Calculated properties

| Crystal | Symmetry | Case | Theory | Calculated bandgap [eV] |
|---|---|---|---|---|
| La2Ge2Se | R-3m | at 2 GPa | DFT (LDA) | 0.00 |
| NiAs-type chromium(II) sulfide | - | cell parameters taken from NbS | DFT-PBEsol | 0.00 |